Computed values

Q: What does HSE06 give for La4SrSi3O13 (space group No. 173)?
A: The computed least direct gap is 6.47 eV and the computed band gap with spin-orbit coupling is 6.46 eV.

Task: estimate the r2SCAN result for Al2Y3Ge4 (space group No. 12).
Answer: absorption of a small sphere in water (400 to 700 nm) 11 μm²/μm³ and absorption of a small sphere in water (700 to 1350 nm) 4.5 μm²/μm³

Task: estimate the r2SCAN result for Ga2Zn7Sc3 (space group No. 166).
Answer: field gradient Vzz (Ga) -3.83 ×10²¹ V/m², field gradient's asymmetry (Ga) 0.03, quadrupole coupling size (Ga) 15.8 MHz and highest NQR line (Ga) 7.91 MHz

Q: What does r2SCAN give for ordered Hf0.25Ti0.75Pd3 (space group No. 123)?
A: The interband ε2 (0.5 eV) is 16, the interband ε2 (0.75 eV) is 15, the interband ε2 (1 eV) is 21, the interband ε2 (1.25 eV) is 28, the interband ε2 (1.5 eV) is 45 and the interband ε2 (2 eV) is 50.

Task: estimate the r2SCAN result for SnAuNd (space group No. 194).
Answer: wavelength (dip in reflectance) 440 nm and reflectance (dip in reflectance) 37 %

Q: What does r2SCAN+rVV10 give for CdLiRbS2 (space group No. 119)?
A: The elastic constant (C11) is 68.4 GPa, the elastic constant (C12) is 12.1 GPa, the elastic constant (C13) is 15.9 GPa, the elastic constant (C33) is 47.6 GPa, the elastic constant (C44) is 11.0 GPa and the elastic constant (C66) is 19.2 GPa.

Task: estimate the r2SCAN result for NiHo2Ge6 (space group No. 38).
Answer: interband ε2 (0.5 eV) 50, interband ε2 (0.75 eV) 44, interband ε2 (1 eV) 46, interband ε2 (1.25 eV) 31, interband ε2 (1.5 eV) 28 and interband ε2 (2 eV) 23

Task: estimate the r2SCAN result for MgTeO4 (space group No. 60).
Answer: electron density of states mass 0.42 m_e, effective density of conduction states at 300 K 6.9e+18 per cm³, distance to the next conduction band 0.90 eV, hole mass 5.4 m_e, hole density of states mass 7.5 m_e and effective density of valence states at 300 K 5.2e+20 per cm³

Task: estimate the r2SCAN+rVV10 result for CaYbSbI (space group R3m).
Answer: mean Bader charge (Ca) 1.43 e, mean Bader charge (Yb) 1.40 e, mean Bader charge (Sb) -1.93 e and mean Bader charge (I) -0.89 e

Q: What does r2SCAN give for InPd5Ge (space group No. 123)?
A: The mean interband ε2 from 800 to 2500 nm is 27.

Q: What does r2SCAN give for PtNi7As2 (space group No. 139)?
A: The log moment slope with log volume is 5.83 and the hydrostatic bulk modulus is 186 GPa.

Q: What does r2SCAN give for Ir4TbB4 (space group No. 86)?
A: The resistivity times mean free path along worst axis is 52.3 ×10⁻¹⁶ Ω m².

Task: estimate the r2SCAN result for AlAu6CuSr2 (space group No. 12).
Answer: states at the Fermi level 0.35 per eV per atom

Q: What does r2SCAN+rVV10 give for RhMnCs2S4 (space group No. 15)?
A: The distance to the next valence band of its spin is 0.00 eV.

Q: What does r2SCAN+U+rVV10 shifted to the HSE06 gap give for MnNaBr4 (space group No. 15)?
A: The refractive index at 589 nm (at 19° from b) is 1.88, the refractive index at 589 nm (at 54° from c) is 2.25 and the refractive index at 589 nm (at 21° from a) is 2.76.

Q: What does r2SCAN+U give for K2FeMo2O8·2H2O (space group P-1)?
A: The nearest neighbours (O–H) is 0.97 Å, the nearest neighbours (Mo–O) is 1.75 Å, the nearest neighbours (Fe–O) is 2.08 Å and the nearest neighbours (K–O) is 2.72 Å.